Simulation summary

dried amorphous SiO2, with strained, exposed Si and 1.4 free OH per nm², MoO2Cl2 adsorbed on a full inhibitor layer of butanethiol (bound by BuSH → C4H9S* + H*; 0.7 per nm²), 1.45 nm² cell
functional: transition-state theory on HSE06-D3(BJ)//r²SCAN+rVV10
remark: not checked against measurements; one patch of a glass that a learned potential made; the slab has a lower form; with estimated vibrations
k_B T² d ln k_des/dT for molecular desorption at 400 °C: 0.66 eV
base-10 logarithm of the rate constant for desorption of the intact molecule in s⁻¹ at 250 °C: 10.0
base-10 logarithm of the rate constant for desorption of the intact molecule in s⁻¹ at 400 °C: 11.5
base-10 logarithm of the rate constant for desorption of the intact molecule in s⁻¹ at 550 °C: 12.4